Simulation summary

## amorphous InGaZnO4 generated with a cooling rate of 3 K/ps, Ga atom (bonded to 4 O; 3.39 Å from the defect) at an O vacancy (charge +2; the missing O was bonded to 2 In, 1 Ga and 1 Zn; nearest metals In at 2.4 Å, In at 2.5 Å, Zn at 2.5 Å, Ga at 2.9 Å and Ga at 3.4 Å)
LAK on r2SCAN geometries results
remark: such values missed their lab check; a learned potential made the glass
quadrupole coupling C_Q of ⁷¹Ga: 15.6 MHz